DFT results

* YScIn$_2$N$_4$ (space group R-3m): SCAN+rVV10 reciprocal of the direction-averaged inverse hole effective mass 0.425 m_0